Simulation summary

| formula | space group | system | functional | remark | result |
|---|---|---|---|---|---|
| organosilicate glass (SiCOH) with CH2 as a quarter of its bridges (modelled as Si32C16O48H32) | - | reaction Si-C + HBr → Si-Br + H-C of one molecule with one Si-C bond, at one 1.87 Å bond picked for a low transition state, with the attacked Si bonded to 2 O and 2 C, and the leaving C to 2 H and 2 Si at angles of 108°, 108° and 120° to the bond | r2SCAN+rVV10 | barely checked against measurements; the glass is a bond-switching model; probably about 0.2 eV too low, to judge by coupled cluster on molecules | transition-state energy (relative to the free gas and the empty glass) 0.96 eV; activation barrier (from the molecule's lowest state beside the bond) 1.14 eV |
| diamond (carbon) | - | Pt(C), charge-state-specific ground-state geometry | r²SCAN | - | relaxation volume (charge +1, Fermi level at the valence band top) 14.2 Å³; relaxation volume (charge +1, Fermi level at the conduction band bottom) 15.0 Å³; slope of the formation energy with tensile biaxial strain in the (001) plane (charge +1, Fermi level at the valence band top) -712 meV/%; slope of the formation energy with tensile strain under uniaxial stress along [110] (charge +1, Fermi level at the valence band top, minimum over orientations) -393 meV/%; slope of the formation energy with tensile strain under uniaxial stress along [110] (charge +1, Fermi level at the valence band top, maximum over orientations) -309 meV/% |
| the reaction TaHCp2(NH)* → TaHCp2* + NH* on N-terminated ε-TaN(10-11) | - | - | harmonic transition-state theory on RPBE//rev-vdW-DF2 | an adsorbate's ring lies on the surface, and has nearly left its metal | log10 of the backward rate constant in s⁻¹ (300 °C, per site at unit coverages) 1.2 |
| osmium | P63/mmc | dissolved Y | PBEsol on r2SCAN geometries | the same calculation in r2SCAN missed its lab check on differences between solutes | equilibrium activation energy of diffusion by vacancies, from its most stable site 5.66 eV |
| reactant complex of the gas-phase abstraction Rh(Me-amd)(CO)2 + Cl → Rh(CH3NC(CH3)NCH2)(CO)2 + HCl | - | doublet; Me-amd: N,N'-dimethylacetamidinate | PBE0-D3(BJ)//ωB97X-D3(BJ) | not checked against measurements | enthalpy at 298 K relative to the separated reactants -177.3 kJ/mol |
| neutral Cl loss channel in DEA to gaseous HfCl3(NH3) leaving HfCl2(NH3)⁻ as a loosely bound complex | - | - | B2GP-PLYP-D3(BJ)//ωB97X-D3(BJ) | not checked against measurements | thermochemical threshold energy at 0 K 4.70 eV |
| germanium | - | Cr(Ge), at the measured lattice, charge -1, spin 3/2, about C3v symmetry, nucleus: Cr with 4 Ge at 2.45 to 2.46 Å, part of the defect and with the most spin | r2SCAN on HSE06 geometries | may be spin-contaminated; sensitive to the k-mesh | net spin on the atom (in its Voronoi cell) 3.502 electrons |
| amorphous HfO2 on amorphous In3GaZn2O8 | - | O atom (bonded to 1 H at 1.05 Å, 1 Ga at 1.87 Å and 1 In at 2.14 Å; bonded to the added H; 5.9 Å into the amorphous In3GaZn2O8 from the interface) at interstitial H (charge +1; 6.2 Å into the amorphous In3GaZn2O8 from the interface) in a stack | HSE06 ΔSCF | atoms' shifts narrowly missed their lab check; one small model of the interface | core-level O 1s binding-energy shift (relative to the same atom without the defect) 1.28 eV |
| layered hexagonal (held flat) GaN with P on 4.17% of the anion sites | - | stress-free, Ga48P2N46 cell | r2SCAN+rVV10 | - | effective coordination number of Ga 3.2; mean bond length of Ga 1.928 Å; effective coordination number of N 3.3; mean bond length of N 1.922 Å; effective coordination number of P 4.7; mean bond length of P 2.251 Å |
| Zn-O bond cleavage in Zn(OH)(H2O)2-OIn(OH)2(H2O) (a cluster model for In, Ga, Zn or Sn oxides such as IGZO or ITO) by HF2⁻ in aqueous solution | - | plus 3 explicit H2O, etchant conc. 1 M, route beginning with attachment of the incoming group to the metal | ωB97M-V/SMD//B3LYP-D4 | this method missed its lab check; the change with temperature is unreliable; the metal has fewer neighbors than in many solids, so may react far more easily than its film; the metal may hold too few waters; ωB97M-V's barriers on metals are below measured ones; forms with a further bridge, which can be much lower, were left out | Gibbs energy barrier at 80 °C (largest rise from the reactants or any minimum reached first, even off the path) 31.1 kJ/mol; log10 of the Eyring rate per bond in s⁻¹ (80 °C, 1 mol/L of etchant) 8.3 |
| first saddle point along the Si–O bond-breaking path for Si(OSiH3)(OH)2-OSiH3 (SiO2 cluster model) + H2O in the aqueous phase | - | 2 further explicit waters, in pure water, associative path; at this point: Si-O forms | ωB97M-V/SMD//B3LYP-D4 | - | Si-O Wiberg bond order (bond to the leaving group) 0.70; intrinsic atomic orbital charge on the central Si 1.90 e; intrinsic atomic orbital charge on the leaving O -1.01 e; Si-O Wiberg bond order (forming bond) 0.23 |
| amorphous mixed oxide of indium, gallium and zinc in the atomic proportions 1:4:1 | - | Ga atom (bonded to 5 O; 2.66 Å from the defect) at interstitial H (charge -1; as a hydroxyl; nearest metals Ga at 2.4 Å, In at 2.4 Å, Ga at 2.5 Å, Zn at 2.6 Å and Ga at 2.7 Å) | LAK on r2SCAN geometries | such values missed their lab check; a learned potential made the glass; metals trap two of the electrons, and in HSE06 such forms are almost never as stable as charge +1 | quadrupole coupling C_Q of ⁷¹Ga -12.8 MHz |
| Si(111), with one OH on each top Si atom | - | ordered monolayer of the silanetriol C10H7F17O3Si (O-H* + R-Si(OH)3 → O-Si(OH)2R* + H2O, R = 1H,1H,2H,2H-perfluorodecyl), 2.61 molecules per square nanometre, with 1 in the computational cell | r2SCAN+rVV10 on rev-vdW-DF2 geometries | not checked against measurements; the silanes aren't cross-linked | reaction energy per molecule (from the uncoated surface and the gas, negative if favourable) -1.76 eV |
| (101) face of α-cristobalite (SiO2) bearing 4.9 single silanols (≡Si–OH) per square nanometre | - | reaction O-H* + Ta(NtBu)(NMe2)3 → O-Ta(NtBu)(NMe2)2* + HNMe2 (first ligand exchange), cell area 1.63 nm² | r2SCAN+rVV10 | - | zero-point correction to the activation barrier (from the adsorbed state) -0.06 eV; zero-point correction to the transition-state energy (relative to the separated reactants) -0.07 eV; zero-point correction to the adsorption energy before reaction -0.02 eV; zero-point correction to the reaction energy (from the separated reactants to the separated products) 0.01 eV |
| c-boron nitride | - | Zn(i), charge state +2 | r2SCAN + T-matrix | not checked against measurements; the defect's scattering is probably a little low; a charged defect's resonance can depend on the cell's size | lowest resonant phonon-scattering frequency (sharp or broad, from the scattering phase shifts) 4.9 THz |
| HfO2 in the monoclinic P21/c phase, Y substituting on 6.25% of cation sites and H on 3.12% of anion sites | - | σ = 0, single SQS configuration, Hf30Y2O62H2 | r2SCAN+rVV10 | - | mean Bader charge of Y 2.21 e; mean Bader charge of Hf 2.72 e; mean Bader charge of O -1.36 e; mean Bader charge of H -0.64 e |